Calculated properties

ScRe3N6 in P6_3/mcm, point defect He_i
functional: r2SCAN
interstitial helium binding energy: -0.82 eV
change in cell volume induced by one extra helium atom: 2.8 Å^3
change in total cell magnetisation on addition of one helium atom: 0.00 Bohr magnetons

Rb2ThO3 in C2/m
functional: r²SCAN+rVV10
calculated band gap: 3.98 eV

PaPdGa4Sb in P4/mmm
functional: r2SCAN
remark: the magnetic order is undecided
highest magnetic moment on any atom: 0.13 Bohr magnetons
μ_0M_s: 0.00 T
magnitude of the spin polarisation P at the Fermi energy: 0.00 %
lowest energy among non-FM spin configurations, referenced to FM: -1 meV per magnetic atom

BiAsO4 in P2_1/m
functional: PBEsol
area-averaged γ of the equilibrium crystal shape (ECS): 0.40 J/m²
area fraction of the dominant facet family in the Wulff shape: 33 %
equilibrium crystal shape (ECS) flatness: 1.05
elongation of the Wulff polyhedron: 1.25
equilibrium crystal shape (ECS) sphericity Ψ: 0.85
formation energy of a 5 nm nanoparticle: -1.303 eV atom⁻¹